Calculated properties

At the PET-MAD-S 1.6 (machine-learned potential) level, AuNaC2 in P4/mmm (-1% biaxial strain in the (001) plane) shows an energy relative to the unstrained cell of 0.766 meV/atom and a mean in-plane stress, positive in tension of -0.689 GPa.
At the PET-OMAD-S (machine-learned potential) level, PdHf2As4 in P-4m2 (+2.25% shear strain between [110] and [001]) shows an energy relative to the unstrained cell of 1.759 meV/atom and a shear stress of 1.373 GPa.
According to r2SCAN, AgK2Cs3Sb2 in R-3m (-3.6% biaxial strain in the (10-10) plane) has an energy relative to the unstrained cell of 13.54 meV/atom and a mean in-plane stress, positive in tension of -1.475 GPa.
According to PET-OMat-S (machine-learned potential), Co21Mn2B6 in Fm-3m (-0.75% biaxial strain in the (001) plane) has an energy relative to the unstrained cell of 1.409 meV/atom and a mean in-plane stress, positive in tension of -3.180 GPa.